DFT results

Within r2SCAN meta-GGA, La3Os in Pnma is found to have a reflectance (450 nm) of 55 %, a reflectance (550 nm) of 55 %, a reflectance (633 nm) of 56 % and a reflectance (650 nm) of 57 %.